Calculated properties

When Ag2IrI6 [R-3] is calculated with r²SCAN+D3(BJ), the atomic volume is 32.0 A^3/atom.
When RuPtNi4Si6 [Pmm2] is calculated with HSE, the calculated band gap E<sub>g</sub> is 0.00 eV.
When AlSc<sub>3</sub>N<sub>4</sub> [P2/m] ((100)-plane biaxial strain: +1.5%) is calculated with r²SCAN, the calculated E<sub>g</sub>^dir is 0.612 eV.
When InPt<sub>2</sub>U [Fm-3m] is calculated with r²SCAN (remark: not the ground state), the net magnetic moment μ is 0.54 μB/atom.
We ran PET-OMat-S (machine-learned potential) on MnBaSb<sub>2</sub> [P4/nmm] and found that its lowest ω<sub>opt</sub>(Γ) (< 0 if imaginary) is -99.64 cm^-1.
We ran r²SCAN+D3(BJ) on BaP<sub>2</sub>O<sub>4</sub>H<sub>4</sub> [Ccce] (+1% uniaxial deformation along [001], cell otherwise fixed) and found that its average nearest-neighbor distance is 1.568 Å, its minimum distance from P to its nearest neighbors is 1.403 Å and its d<sub>max</sub> from P to its first coordination shell is 1.512 Å.
We ran MACE-MPA-0 (machine-learned potential) on Cd3MnS2Se2 [R-3m] and found that its atomic volume is 21.5 A^3/atom.
We ran GGA-PBEsol on Au<sub>5</sub>AgPd<sub>2</sub>Hf<sub>4</sub> [I4mm] (ordered, space group I4mm, 40% unlike pairs) and found that its atomic volume is 17.5 A^3/atom.
When Hf2TeOH2Br2 [Pm] is calculated with rev-vdW-DF2, the median of the optical transition energies is 4.987 eV.
We ran SCAN on HfCs<sub>2</sub>Br<sub>5</sub>I [I4mm] and found that its calculated E<sub>g</sub>^dir is 3.034 eV.
When MgPb<sub>5</sub>SeTe<sub>5</sub> [P3m1] is calculated with GGA-PBEsol, the CBM effective mass is 0.19 m_e.
When LiBaSr3B3N6 [R-3m] is calculated with r²SCAN, the atomic volume is 15.3 A^3/atom.
When NiZrSi<sub>3</sub> [Cmmm] is calculated with r²SCAN, the ΔE<sub>f</sub> is -0.63 eV atom⁻¹.
We ran GGA-PBEsol on Nb3CrC3 [R3m] (+1.5% biaxial strain in the (0001) plane) and found that its calculated band gap E<sub>g</sub> is 0.00 eV.
We ran r²SCAN on Al<sub>5</sub>InP<sub>2</sub>As<sub>4</sub> [P3m1] (at a pressure of 0.5 GPa) and found that its atomic volume is 22.7 A^3/atom.
When InTlK<sub>4</sub>Cl<sub>6</sub> [C2/m] is calculated with HSE, the a is 7.821 Å, the unit-cell parameter b is 13.61 Å, the unit-cell parameter c is 7.822 Å, the ρ<sub>calc</sub> is 2.912 g/cm3, the average nearest-neighbor distance is 3.171 Å and the β (conventional cell) is 109.4 degrees.